When AlB4P3Sb2 [#160] is calculated with r2SCAN+rVV10, the density is 4.240 g/cm³, the mean distance to the nearest neighbour is 2.062 Å and the mean distance from Al to its 3 nearest neighbours is 2.263 Å.